| crystal | space group | system | method | remark | result |
|---|---|---|---|---|---|
| TaAsI | P-6m2 | - | PBE+D3(BJ) | - | density of states within about 0.2 eV of the Fermi level 0.521 states/eV per atom |
| MnFe | Pm-3m | - | DFT (LDA) | - | density of states within about 0.2 eV of the Fermi level 1.195 states/eV per atom; mean Fermi velocity 2.976 10⁵ m/s; spin polarisation near the Fermi level 51.91 %; largest spin moment on one atom 1.616 μB |
| Zn2SbBr | P3m1 | - | LAK | - | density of states within about 0.2 eV of the Fermi level 0.129 states/eV per atom |
| Nb2CO2 | - | nanosheet, +1% biaxial strain in its plane | PW91 | - | density of states within about 0.2 eV of the Fermi level 0.199 states/eV per atom |
| FeGa | Pm-3m | on the lattice of RuGa | DFT-PBEsol | - | density of states within about 0.2 eV of the Fermi level 1.392 states/eV per atom; mean Fermi velocity 2.797 10⁵ m/s; spin polarisation near the Fermi level -57.76 %; largest spin moment on one atom 1.880 μB |
| Pd4SiGe3 | Pm | at 20 GPa | DFT (r2SCAN) | - | density of states within about 0.2 eV of the Fermi level 0.225 states/eV per atom |
| InBNSb | P3m1 | - | DFT (LDA) | - | density of states within about 0.2 eV of the Fermi level 0.298 states/eV per atom |
| HfTiN | Cmmm | -2.4% uniaxial strain along [010] | DFT-PBE | - | density of states within about 0.2 eV of the Fermi level 0.453 states/eV per atom; energy relative to the unstrained cell 9.324 meV/atom; uniaxial stress, positive in tension -9.121 GPa |
| MnFePtPd | P4mm | on the lattice of MnFePtNi | DFT-PBE | - | density of states within about 0.2 eV of the Fermi level 1.166 states/eV per atom; mean Fermi velocity 2.532 10⁵ m/s; spin polarisation near the Fermi level -71.44 %; largest spin moment on one atom 3.648 μB |
| merenskyite (PdTe2) | - | at 8 GPa | PW91 | - | density of states within about 0.2 eV of the Fermi level 0.454 states/eV per atom; mean Fermi velocity 7.166 10⁵ m/s |
| ZrN | P-6m2 | - | DFT-PBE | - | density of states within about 0.2 eV of the Fermi level 0.775 states/eV per atom; energy relative to the P63/mmc structure 336.7 meV/atom |
| rock-salt TiN | Fm-3m | - | PBEsol+SOC | - | density of states within about 0.2 eV of the Fermi level 0.416 states/eV per atom; mean Fermi velocity 7.133 10⁵ m/s |
| Ni6BSi2 | P-62m | - | DFT-PBEsol | - | density of states within about 0.2 eV of the Fermi level 0.455 states/eV per atom |
| Fe2PtNi | Pmmm | - | DFT (r2SCAN) | - | density of states within about 0.2 eV of the Fermi level 0.582 states/eV per atom; mean Fermi velocity 4.645 10⁵ m/s; spin polarisation near the Fermi level -51.63 %; largest spin moment on one atom 3.027 μB |
| TiTaW | Imma | -3.6% uniaxial strain along [001] | DFT-PBEsol | - | density of states within about 0.2 eV of the Fermi level 0.906 states/eV per atom; energy relative to the unstrained cell 13.45 meV/atom; uniaxial stress, positive in tension -7.190 GPa |
| HfCoGe2Si2 | R3m | -1% biaxial strain in the (11-20) plane | DFT-PBE | - | density of states within about 0.2 eV of the Fermi level 0.281 states/eV per atom; energy relative to the unstrained cell 2.478 meV/atom; mean in-plane stress, positive in tension -2.390 GPa |
| ReCu | P4/mmm | - | DFT-PBE | - | density of states within about 0.2 eV of the Fermi level 0.623 states/eV per atom; mean Fermi velocity 5.382 10⁵ m/s; elastic constant C11 393.3 GPa; elastic constant C12 235.4 GPa; elastic constant C13 173.6 GPa; elastic constant C33 286.5 GPa |
| Pt2GeSi | Pmc2_1 | - | DFT-PBE | - | density of states within about 0.2 eV of the Fermi level 0.238 states/eV per atom |
| Hg3Cd3Sb4 | P-42m | at 6 GPa | DFT (LDA) | doubtful | density of states within about 0.2 eV of the Fermi level 0.296 states/eV per atom |
| FeCoPdNi | Pmmm | - | BLYP | - | density of states within about 0.2 eV of the Fermi level 0.714 states/eV per atom; spin polarisation near the Fermi level -63.18 %; largest spin moment on one atom 2.902 μB |
| Sn2Ge3Si3 | Cm | - | DFT-PBEsol | - | density of states within about 0.2 eV of the Fermi level 0.063 states/eV per atom |
| Co2AgCu3 | Pm | - | RPBE | - | density of states within about 0.2 eV of the Fermi level 0.832 states/eV per atom; spin polarisation near the Fermi level -60.76 %; largest spin moment on one atom 1.734 μB |
| Zn2PbSn | Pm | - | DFT-PBEsol | - | density of states within about 0.2 eV of the Fermi level 0.399 states/eV per atom; mean Fermi velocity 11.18 10⁵ m/s |
| ZrSnP2I2 | Pm | - | rev-vdW-DF2 | doubtful | density of states within about 0.2 eV of the Fermi level 0.385 states/eV per atom |